First-principles data

Task: estimate the PBEsol ΔSCF on r2SCAN+rVV10 geometries result for a surface Co atom (bonded to 9 Co, and to Al of the adsorbate; level with the adsorbate-free surface's top heavy atom) beside intact adsorbed AlMe2Cl on bare Co(0001) slab (coverage = 1.19/nm2) (remark: its lab check passed, but had no case like this; partly dissociated, with a bond stretched by over 18%; at best metastable, as a reacted form is lower; about the mean of a spin-split line).
Answer: core-level Co 2p3/2 binding-energy shift (relative to the substrate's own line) -0.15 eV

Q: What does HSE06 ΔSCF on r2SCAN+rVV10 geometries give for a Co atom (in C7H5CoO2; bonded to 7 C) of reacted CoCp(CO)2 (turned into C7H7CoNO2 (with NH2 from the slab, on Hf)) on aminated monoclinic HfO2(001) (bridging NH2: 3.8 nm⁻², bridging OH: 3.8 nm⁻²) (coverage = 0.95/nm2) (remark: not checked against measurements; the surface is metastable, as it has a lower form; other products may be lower; less sure for a transition metal in a compound)?
A: The core-level Co 2p3/2 binding-energy shift (relative to Co bonded to 7 C in gaseous CoCp(CO)2) is -2.30 eV.

Q: What does RPBE ΔSCF on r2SCAN+rVV10 geometries give for a surface Co atom (bonded to 7 Si, and to C of the adsorbate; 0.5 Å below the adsorbate-free surface's top heavy atom) beside intact adsorbed Co2(CO)8 on clean CoSi2(111) with the surface stacking sequence Si/Co/Si (coverage = 0.91/nm2) (remark: its lab check passed, but had no case like this; at best metastable, as a reacted form is lower)?
A: The core-level Co 2p3/2 binding-energy shift (relative to the substrate's own line) is 0.29 eV.

Task: estimate the PBEsol ΔSCF on r2SCAN+rVV10 geometries result for a Co atom (in C11H10Co2O5; bonded to 4 C and Co, and to O of the surface) of the adsorbed product of the step CCTBA → CO* + C11H10Co2O5* (CCTBA dissociates at its Co-C bond) on bare α-Al2O3(0001) (coverage 0.73 per nm²) (remark: not checked against measurements; the product may have lower forms; less sure for a transition metal in a compound).
Answer: core-level Co 2p3/2 binding-energy shift (relative to Co bonded to 5 C and Co in gaseous CCTBA) -1.44 eV